Simulation summary

a-In–Ga–Zn–O with cation ratio In:Ga:Zn = 2:1:2, O atom (bonded to 1 In and 3 Zn; 2.95 Å from the defect) at interstitial H (charge -1; as H on metal; nearest metals Zn at 1.7 Å, Zn at 1.7 Å, In at 3.2 Å, In at 3.2 Å and Zn at 3.5 Å) | r²SCAN (remark: such values missed their lab check; a learned potential made the glass; usually not the lowest form at this charge) | quadrupole coupling C_Q of ¹⁷O 2.22 MHz | field-gradient asymmetry η 0.25